Compound	System	Theory	Remark	Free-surface segregation energy from a substitutional site in bulk Cu (negative if bound) (solute on the TiN fracture surface) [eV]
interfacial Hf in the Cu(111)/N-TiN(111) coincidence interface (N-terminated TiN)	one impurity atom per 0.66 nm², near-coincidence match of 4:3 surface cells, in-plane rotation 30°, misfit accommodated by straining TiN -2.4% and -2.4%	DFT-r2SCAN	not checked against measurements; an idealized interface, with no sites tried inside the TiN; the two sides sheared, so it depends on the coverage	-4.16